Q: What does transition-state theory on r2SCAN+rVV10 give for the reaction OH* + APTES → C9H22NO3Si* + H2O (APTES = (3-aminopropyl)triethoxysilane) on amorphous SiO$_2$ with 4.1 OH/nm² (at a gas pressure of 10 Pa, in a 1.45 nm² simulation cell) (remark: this method missed its lab check on sticking probabilities; a lower path may exist; one patch of a glass that a learned potential made; the slab has a lower form; with estimated vibrations)?
A: The log₁₀ of the Arrhenius prefactor for the surface reaction starting from the adsorbed state, in s⁻¹, at 250 °C is 12.9 and the log10 k$_{fwd}$ (k$_{fwd}$ in s⁻¹, adsorbed reactant) at 250 °C is -3.1.

Task: estimate the transition-state theory on r2SCAN+rVV10 result for the reaction Hf(NEtMe)4 → Hf(NEtMe)3* + NEtMe* (Hf(NEtMe)4 = tetrakis(ethylmethylamido)hafnium) at a full inhibitor layer of ethanol (bound by EtOH → C2H5O* + ½ H2; 5.7 per nm²), less one molecule per cell, on bare Ru(0001) slab (at a gas pressure of 10 Pa, in a 1.57 nm² simulation cell) (remark: not checked against measurements; from a constrained structure, not a true saddle; the inhibitors move aside, over an unknown barrier; with estimated vibrations).
Answer: log₁₀ of the Arrhenius prefactor for the surface reaction starting from the adsorbed state, in s⁻¹, at 250 °C 9.7 and log10 k$_{fwd}$ (k$_{fwd}$ in s⁻¹, adsorbed reactant) at 250 °C 2.1

Task: estimate the transition-state theory on r2SCAN+rVV10 result for the reaction Mo(cht)(CO)3 → C10H7MoO3* + H* (by C-H scission, on the surface's metal atoms; Mo(cht)(CO)3 = tricarbonyl(cycloheptatriene)molybdenum) at a full inhibitor layer of butylphosphonic acid (bound by BuPO3H2 → PC4H10O3* + ½ H2; 5.6 per nm²), less one molecule per cell, on TiN (100), bare (at a gas pressure of 10 Pa, in a 1.78 nm² simulation cell) (remark: not checked against measurements; from a constrained structure, not a true saddle; its electronic state is in doubt; with estimated vibrations).
Answer: log₁₀ of the Arrhenius prefactor for the surface reaction starting from the adsorbed state, in s⁻¹, at 250 °C 10.8 and log10 k$_{fwd}$ (k$_{fwd}$ in s⁻¹, adsorbed reactant) at 250 °C -29.3

Task: estimate the transition-state theory on r2SCAN+rVV10 result for the reaction Ru(EtCp)2 → Ru(EtCp)* + EtCp* (Ru(EtCp)2 = bis(ethylcyclopentadienyl)ruthenium) on amorphous HfO$_2$ with 6.7 OH/nm² (at a gas pressure of 10 Pa, in a 1.19 nm² simulation cell) (remark: this method missed its lab check on sticking probabilities; crowded by its periodic images; one patch of a glass that a learned potential made; the saddle may be that of another motion; with estimated vibrations).
Answer: log₁₀ of the Arrhenius prefactor for the surface reaction starting from the adsorbed state, in s⁻¹, at 250 °C 11.8 and log10 k$_{fwd}$ (k$_{fwd}$ in s⁻¹, adsorbed reactant) at 250 °C -17.7

Task: estimate the transition-state theory on r2SCAN+rVV10 result for the reaction Mo(NMe2)4 → Mo(NMe2)3* + NMe2* (Mo(NMe2)4 = tetrakis(dimethylamido)molybdenum) at a full inhibitor layer of bis(dimethylamino)dimethylsilane (bound by SiMe2(NMe2)2 → SiC4H12N* + C2H6N*; 1.3 per nm²) on bare W(110) (1.48 nm² cell, gas at 10 Pa) (remark: not checked against measurements; the inhibitors move aside, over an unknown barrier; with estimated vibrations).
Answer: log₁₀ of the Arrhenius prefactor for the surface reaction starting from the adsorbed state, in s⁻¹, at 250 °C 8.6 and log10 k$_{fwd}$ (k$_{fwd}$ in s⁻¹, adsorbed reactant) at 250 °C -13.5

Q: What does transition-state theory on r2SCAN+rVV10 give for the reaction Ru(EtCp)2 → Ru(EtCp)* + EtCp* (Ru(EtCp)2 = bis(ethylcyclopentadienyl)ruthenium) at a full inhibitor layer of butylamine (bound by BuNH2 → C4H10N* + ½ H2; 6.1 per nm²) on bare Cu(111) (1.48 nm² cell, gas at 10 Pa) (remark: not checked against measurements; a surface atom is drawn up, over an unknown barrier; from a constrained structure, not a true saddle; its electronic state is in doubt; with estimated vibrations)?
A: The log₁₀ of the Arrhenius prefactor for the surface reaction starting from the adsorbed state, in s⁻¹, at 250 °C is 13.9 and the log10 k$_{fwd}$ (k$_{fwd}$ in s⁻¹, adsorbed reactant) at 250 °C is -29.6.

Task: estimate the transition-state theory on r2SCAN+rVV10 result for the reaction MoCl5 → MoCl4* + Cl* at a full inhibitor layer of acetone (bound by acetone → C3H5O* + ½ H2; 4.6 per nm²) on bare Mo(110) slab (at a gas pressure of 10 Pa, in a 1.54 nm² simulation cell) (remark: not checked against measurements; each molecule is taken to wait as the bound ion; from a constrained structure, not a true saddle; the adsorbed precursor is ionized, so this holds only at about one per cell; the inhibitors move aside, over an unknown barrier; with estimated vibrations).
Answer: log₁₀ of the Arrhenius prefactor for the surface reaction starting from the adsorbed state, in s⁻¹, at 400 °C 12.0 and log10 k$_{fwd}$ (k$_{fwd}$ in s⁻¹, adsorbed reactant) at 400 °C 8.8

Q: What does transition-state theory on r2SCAN+rVV10 give for the reaction HfCp(NMe2)3 → Hf(C5H5)(NMe2)2* + NMe2* (HfCp(NMe2)3 = (cyclopentadienyl)tris(dimethylamido)hafnium) on amorphous TiO$_2$ with 4.1 OH/nm² (at a gas pressure of 10 Pa, in a 1.46 nm² simulation cell) (remark: this method missed its lab check on sticking probabilities; a higher saddle may lie on the way; one patch of a glass that a learned potential made; the adsorbed molecule has a nearly broken bond; with estimated vibrations)?
A: The log₁₀ of the Arrhenius prefactor for the surface reaction starting from the adsorbed state, in s⁻¹, at 250 °C is 13.1 and the log10 k$_{fwd}$ (k$_{fwd}$ in s⁻¹, adsorbed reactant) at 250 °C is 11.1.

Q: What does transition-state theory on r2SCAN+rVV10 give for the reaction N-H* + Ru(PhEt)(Et-chd) → N-Ru(Et-chd)(PhEt·H)* (Ru(PhEt)(Et-chd) = (1-ethyl-1,4-cyclohexadiene)(ethylbenzene)ruthenium) at a full inhibitor layer of acetic acid (bound by AcOH + NH2* → C2H3O2* + NH3; 4.3 per nm²) on amorphous Si3N4 with 4.3 NH2 and 4.3 NH per nm² (1.16 nm² cell, gas at 10 Pa) (remark: not checked against measurements; crowded by its periodic images; its edge-sharing tetrahedra may be unusually reactive; one patch of a glass that a learned potential made; the slab has a lower form; with estimated vibrations)?
A: The log₁₀ of the Arrhenius prefactor for the surface reaction starting from the adsorbed state, in s⁻¹, at 250 °C is 12.6 and the log10 k$_{fwd}$ (k$_{fwd}$ in s⁻¹, adsorbed reactant) at 250 °C is -17.7.

Q: What does transition-state theory on r2SCAN+rVV10 give for the reaction O-H* + MoCl5 → O-MoCl4* + HCl at a full inhibitor layer of butylsilane (bound by SiH3(nBu) + H* → SiC4H11* + H2; 2.7 per nm²) on amorphous Al$_2$O$_3$ with 7.2 OH/nm² (at a gas pressure of 10 Pa, in a 1.11 nm² simulation cell) (remark: not checked against measurements; an unconfirmed saddle; one patch of a glass that a learned potential made; the slab has a lower form; with estimated vibrations)?
A: The log₁₀ of the Arrhenius prefactor for the surface reaction starting from the adsorbed state, in s⁻¹, at 400 °C is 12.3 and the log10 k$_{fwd}$ (k$_{fwd}$ in s⁻¹, adsorbed reactant) at 400 °C is 2.8.

Task: estimate the transition-state theory on r2SCAN+rVV10 result for the reaction RuCpEt(CO)2 → Ru(C5H5)Et(CO)* + CO (RuCpEt(CO)2 = dicarbonyl(cyclopentadienyl)(ethyl)ruthenium) on hydroxylated m-ZrO$_2$($\bar{1}$11) with 4.5 × 10¹⁴ bridging OH/cm² (at a gas pressure of 10 Pa, in a 1.33 nm² simulation cell) (remark: this method missed its lab check on sticking probabilities; with estimated vibrations).
Answer: log₁₀ of the Arrhenius prefactor for the surface reaction starting from the adsorbed state, in s⁻¹, at 250 °C 13.5 and log10 k$_{fwd}$ (k$_{fwd}$ in s⁻¹, adsorbed reactant) at 250 °C -4.9